Calculated properties

| Compound | Case | Theory | Remark | Result |
|---|---|---|---|---|
| V_O in amorphous In-Si-O (In:Si = 5:1 at. ratio) | mean over sites, Fermi level at the conduction band minimum, against ½O2 | r2SCAN meta-GGA | a learned potential made the glass; not checked against measurements | formation energy (charge +2) 2.59 eV |
| NiCl adsorbate on Ni$_{2}$Al$_{3}$(10$\bar{1}$1), Al-terminated | - | optB88-vdW//rev-vdW-DF2 | the same calculation in rev-vdW-DF2 missed its lab check | formation energy (against Ni(s), HCl(g) and H2(g)) -2.39 eV |
| F_O in amorphous In-Ga oxide (In:Ga = 1:5) | at an O site originally bonded to Ga at 1.84 Å, Ga at 1.84 Å, Ga at 1.92 Å, Fermi level at the conduction band minimum, against ½F2 and ½O2 | DD-PBE0 | a learned potential made the glass; not checked against measurements; one site in one model; it settled at another place or with other bonds; includes a lasting rearrangement of the glass | formation energy (charge +1) 0.52 eV |
| HCO adsorbed on Al/Co-terminated CoAl(110) precovered with 3.3 Al(CH3) per nm² | 0.91 nm² cell | optB88-vdW//rev-vdW-DF2 | the same calculation in rev-vdW-DF2 missed its lab check on clean surfaces | formation energy (against CH4(g), H2O(g) and H2(g)) 0.81 eV; change in adsorption energy from the clean surface (positive if weaker) -0.02 eV |
| atomic H on the (110) facet of NiAl terminated by both Al and Ni, precovered with 3.2 PF$_{3}$ per square nanometre | 0.94 nm² cell | r2SCAN+rVV10//rev-vdW-DF2 | the same calculation in rev-vdW-DF2 missed its lab check on clean surfaces | formation energy (against H2(g)) -0.45 eV; change in adsorption energy from the clean surface (positive if weaker) 0.00 eV |
| SiH$_{3}$_ad on the Si termination of tetragonal WSi$_{2}$(112) already bearing O adatoms at an areal density of 12.9 nm⁻² | 1.24 nm² cell | r2SCAN+rVV10//rev-vdW-DF2 | the same calculation in rev-vdW-DF2 missed its lab check on clean surfaces; the surface itself rearranges; may include a further rebuilding of the surface | formation energy (against SiH4(g) and H2(g)) -0.19 eV |
| Ga on As's site near the interface of Al2O3 on In0.5Ga0.5As(110) | 0.7 Å into the In0.5Ga0.5As from interface 1, the upper (110) face of In0.5Ga0.5As against Al2O3, at a site bonded to 1 Al + 2 Ga + 1 In, Fermi level at the VBM of In0.5Ga0.5As, against α-Ga and grey As | HSE06 hybrid DFT | one site in one model; a hybrid's energy for a metal is a doubtful reference; not checked against measurements | formation energy (charge +2) 0.19 eV; formation energy (charge 0) 0.15 eV |
| cyclo[CCH$_{2}$CH$_{2}$CHCHCH$_{2}$CH$_{2}$CH] adsorbed on the (111) face of Ir carrying an N precoverage of 3.9 per nm² | 1.03 nm² cell | RPBE//rev-vdW-DF2 | the same calculation in rev-vdW-DF2 missed its lab check on clean surfaces; the layer rearranges into a higher form than its reference, and a lower one may exist | formation energy (against CH4(g) and H2(g)) 10.02 eV; change in adsorption energy from the clean surface (positive if weaker) 0.65 eV |